| Compound | Symmetry | System | Theory | Result |
|---|---|---|---|---|
| BaBAsS₄(001) slab | Pnma | terminated by Ba over 2 S, from the bulk band edges | HSE06 | E_vac − E_CBM 2.00 eV |
| MgHgCd2Se4 | I-42m | interstitial H, in the growth that favours it most | r2SCAN+rVV10 with HSE06 band edges | ΔHf (EF = E_VBM + Eg/2) 1.13 eV |
| CaSnP4O12 | C2/c | - | r2SCAN | P–O nearest-neighbor distance 1.47 Å; Ca–O nearest-neighbor distance 2.25 Å; Sn–O nearest-neighbor distance 2.39 Å |
| monoclinic ZrO₂ | - | nearest-neighbor N(O)–V(O) pair | PBE0 | transition level ε(4+/1+) measured from the VBM 1.83 eV; transition level ε(1+/0) measured from the VBM 4.37 eV; acceptor ionization energy (0/1-) 4.75 eV |